First-principles data

1. palladium selenide (Pd2Se3) in R-3c, neutral Pd-on-Se antisite, in the selenium-rich limit, using a cell of 30 atoms: DFT (PBEsol) formation enthalpy 2.05 eV
2. NbCoAl intermetallic in Amm2, neutral Co vacancy (site 1 of 3), 36-atom cell, μ_i = μ_i(pure element): r2SCAN meta-GGA formation enthalpy 2.20 eV
3. lithium silver gallium selenide (LiAgGa2Se4) in I-4, neutral Se-on-Ag antisite, 32-atom cell, μ_i = μ_i(pure element): HSE06 hybrid DFT (remark: doubtful: it includes the strain energy of another functional's geometry) formation enthalpy 2.29 eV
4. barium bismuth oxide (Ba4Bi2O) in P21/m, neutral Bi vacancy (11-fold site), 28-atom cell, μ_i = μ_i(pure element): MACE-MPA-0 (machine-learned potential) formation enthalpy 2.40 eV
5. La2Zn2Al3 in P21/m, neutral La vacancy (12-fold site), 28-atom cell, from the pure elements: r2SCAN meta-GGA formation enthalpy 4.03 eV
6. calcium silver zinc germanide (Ca2AgZn4Ge3) in P-4m2, neutral Ge vacancy (4-fold site), 30-atom cell, μ_i = μ_i(pure element): optB88-vdW (remark: doubtful: it includes the strain energy of another functional's geometry) formation enthalpy 1.10 eV
7. Cs2TeCl4I2 in I4/mmm, neutral Cl vacancy, 36-atom cell, μ_i = μ_i(pure element): PET-OMat-S+D3(BJ) (machine-learned potential) formation enthalpy 2.28 eV
8. In4Ga4PSb7 in Pm, neutral P-on-Sb antisite (site 4 of 7), 32-atom cell, μ_i = μ_i(pure element): r2SCAN+rVV10 (remark: doubtful: it includes the strain energy of another functional's geometry) formation enthalpy -0.09 eV
9. Ge7SSe5Te in Cm, neutral H at an interstitial site, 42-atom cell, μ_i = μ_i(pure element): vdW-DF3-opt2 (remark: doubtful: it includes the strain energy of another functional's geometry) formation enthalpy 1.28 eV
10. RbMgBO3 in P213, neutral Mg vacancy, 24-atom cell, μ_i = μ_i(pure element): DFT (PBEsol) formation enthalpy 8.47 eV
11. TiRuCoGe in F-43m, neutral Ru vacancy, 32-atom cell, from the pure elements: DFT-LDA (remark: doubtful: it includes the strain energy of another functional's geometry) formation enthalpy 0.68 eV
12. lanthanum cobalt carbide (LaCoC) in P42/mmc, neutral Co vacancy, 24-atom cell, μ_i = μ_i(pure element): HSE06 hybrid DFT (remark: doubtful: it includes the strain energy of another functional's geometry) formation enthalpy 1.37 eV
13. Mg3Y3Au2Cu intermetallic in P31m, neutral Cu-on-Mg antisite, 27-atom cell, μ_i = μ_i(pure element): HSE06 hybrid DFT (remark: doubtful: it includes the strain energy of another functional's geometry) formation enthalpy 0.35 eV
14. Sr5Ag2In intermetallic in Fmmm, neutral In vacancy, 32-atom cell, μ_i = μ_i(pure element): HSE06 hybrid DFT (remark: doubtful: it includes the strain energy of another functional's geometry) formation enthalpy 1.63 eV
15. Ca4Cu3Al intermetallic in Pmm2, neutral Al vacancy, 32-atom cell, μ_i = μ_i(pure element): DFT (PBEsol) formation enthalpy 0.72 eV
16. cesium potassium indium bromide (Cs2KInBr4) in P2/m, neutral K self-interstitial, 32-atom cell, μ_i = μ_i(pure element): DFT (PBEsol) formation enthalpy 0.58 eV